{"compound": "ordered Hf0.5Zr0.5O2", "space_group": "Pc", "system": "N_{O}, polar orthorhombic phase, Hf and Zr in alternate (001) planes, charge +2, spin 1/2, on the O site with 2 Hf and 1 Zr at a mean 2.11 Å, about C1 symmetry, nucleus: Zr with 7 O at 2.02 to 2.45 Å, 3.25 Å from the atom with the most spin", "method": "PBEsol on HSE06 geometries", "remark": "the isotropic part lacks core polarization", "Zr-91 spin-dipolar hyperfine constant A_dip (A∥ = A_iso + 2A_dip) [MHz]": -2.74}